Calculated properties

I41md NbP(001) on P-3m1 Cs2PtC2(11-20) | r²SCAN+rVV10 | shortest distance across: 2.49 Å
Ni<sub>3</sub>Sn<sub>4</sub> (001) (C2/m)/GaSb (100) (F-43m) stack | r²SCAN+rVV10 | shortest distance across: 2.31 Å | interface dipole: 0.11 eV
I41md NbAs(001) on P-43m Cu3VS4(100) | r²SCAN+rVV10 | shortest distance across: 3.11 Å | interface dipole: -0.54 eV
HfSiO<sub>4</sub> (101) (I4<sub>1</sub>/amd)/C (100) (Fd-3m) stack | r²SCAN+rVV10 | shortest distance across: 1.23 Å
Pbcn Mo2C(010) on P-4m2 AlInAs2(100) [zincblende (110)] | r²SCAN+rVV10 | shortest distance across: 1.97 Å | interface dipole: -0.17 eV
Pd<sub>2</sub>Si (10-10) (P-62m)/Ba<sub>2</sub>ZnAs<sub>2</sub> (010) (Ibam) stack | r²SCAN+rVV10 | shortest distance across: 2.60 Å | interface dipole: 2.30 eV
P6/mmm NdGa2(0001) on F-43m BP(111)B | r²SCAN+rVV10 | shortest distance across: 2.19 Å | interface dipole: -1.35 eV